Computed values

Ga4AlBP6 (space group P3m1) | r2SCAN meta-GGA | elastic constant C13 44.39 GPa | elastic constant C33 212.7 GPa | elastic constant C44 55.08 GPa | Poisson's ratio (Hill average) 0.237 | Vickers hardness (empirical estimate) 9.083 GPa | longitudinal speed of sound in a polycrystal 6.884 km/s
MgCdSi₂As₄ (space group I4̄, tetragonal) | r2SCAN meta-GGA | elastic constant C13 54.67 GPa | elastic constant C33 84.12 GPa | elastic constant C44 47.22 GPa | Poisson's ratio (Hill average) 0.286 | longitudinal speed of sound in a polycrystal 5.104 km/s | transverse speed of sound in a polycrystal 2.793 km/s
PbTaNO₂ (space group P4/mmm, tetragonal) | r2SCAN meta-GGA | elastic constant C13 121.0 GPa | elastic constant C33 406.1 GPa | elastic constant C44 106.1 GPa | Poisson's ratio (Hill average) 0.269 | longitudinal speed of sound in a polycrystal 5.904 km/s | transverse speed of sound in a polycrystal 3.320 km/s
FrCu₃S₂ (space group P3̄m1, trigonal) | r2SCAN meta-GGA | elastic constant C13 19.41 GPa | elastic constant C33 22.55 GPa | elastic constant C44 15.01 GPa | Poisson's ratio (Hill average) 0.339 | longitudinal speed of sound in a polycrystal 2.694 km/s | transverse speed of sound in a polycrystal 1.329 km/s
Pt2Ag (space group I4/mmm) | DFT (PBEsol) | elastic constant C13 177.9 GPa | elastic constant C33 258.6 GPa | elastic constant C44 69.16 GPa | Poisson's ratio (Hill average) 0.373 | longitudinal speed of sound in a polycrystal 4.082 km/s | transverse speed of sound in a polycrystal 1.838 km/s
InGa2Al3P6 (space group R3) | DFT (PBEsol) | elastic constant C13 40.86 GPa | elastic constant C33 168.9 GPa | elastic constant C44 35.82 GPa | Poisson's ratio (Hill average) 0.273 | Vickers hardness (empirical estimate) 6.661 GPa | longitudinal speed of sound in a polycrystal 6.424 km/s
HfPt₂S₃Se₃ (space group P3m1, trigonal) | r2SCAN+D3(BJ) | elastic constant C13 19.85 GPa | elastic constant C33 31.61 GPa | elastic constant C44 19.19 GPa | Poisson's ratio (Hill average) 0.213
D022 VPt₃ (space group I4/mmm, tetragonal) | HSE06 hybrid DFT | elastic constant C13 170.4 GPa | elastic constant C33 326.6 GPa | elastic constant C44 132.2 GPa | largest spin moment on one atom 1.910 μB | Poisson's ratio (Hill average) 0.286 | longitudinal speed of sound in a polycrystal 4.580 km/s; vs experimental value: VPt3 (phase not stated): ordered moment = 1 μB (for V, 1.7 K, atomically ordered)
MnGeN2 (space group P63/mmc) | r2SCAN meta-GGA | elastic constant C13 112.5 GPa | elastic constant C33 594.5 GPa | elastic constant C44 122.6 GPa | largest spin moment on one atom 2.708 μB | Poisson's ratio (Hill average) 0.240 | longitudinal speed of sound in a polycrystal 7.658 km/s; vs experimental value: MnGeN2 (phase not stated): ordered moment = 4.8 μB (for Mn, 4.2 K)
V3In (space group P4/mmm) | r2SCAN meta-GGA | elastic constant C13 109.6 GPa | elastic constant C33 215.8 GPa | elastic constant C44 77.66 GPa | Poisson's ratio (Hill average) 0.288 | longitudinal speed of sound in a polycrystal 5.862 km/s | transverse speed of sound in a polycrystal 3.197 km/s
Na2MgSiS4 (space group I-42m), on the lattice of Na2MgGeS4 | DFT (PBEsol) | elastic constant C13 12.73 GPa | elastic constant C33 108.3 GPa | elastic constant C44 8.90 GPa | Poisson's ratio (Hill average) 0.307 | longitudinal speed of sound in a polycrystal 4.660 km/s | transverse speed of sound in a polycrystal 2.459 km/s
Hf2MoCd (space group P4/mmm) | r2SCAN meta-GGA | elastic constant C13 92.70 GPa | elastic constant C33 143.0 GPa | elastic constant C44 51.38 GPa | Poisson's ratio (Hill average) 0.320 | longitudinal speed of sound in a polycrystal 4.014 km/s | transverse speed of sound in a polycrystal 2.066 km/s
1T-tantalum disulfide | DFT-LDA | elastic constant C13 20.93 GPa | elastic constant C33 84.47 GPa | elastic constant C44 32.58 GPa | Poisson's ratio (Hill average) 0.195
CaBeNH (space group P3m1, trigonal) | r2SCAN meta-GGA | elastic constant C13 49.44 GPa | elastic constant C33 99.50 GPa | elastic constant C44 84.16 GPa | Poisson's ratio (Hill average) 0.271 | longitudinal speed of sound in a polycrystal 7.652 km/s | transverse speed of sound in a polycrystal 4.287 km/s
Pt₄Ni₄Ga (space group I4/mmm, tetragonal) | DFT (PBEsol) | elastic constant C13 201.2 GPa | elastic constant C33 324.6 GPa | elastic constant C44 128.6 GPa | largest spin moment on one atom 0.253 μB | Poisson's ratio (Hill average) 0.332 | longitudinal speed of sound in a polycrystal 4.843 km/s
LaH2Cl (space group R-3m) | r2SCAN+D3(BJ) | elastic constant C13 9.99 GPa | elastic constant C33 38.35 GPa | elastic constant C44 9.97 GPa | Poisson's ratio (Hill average) 0.245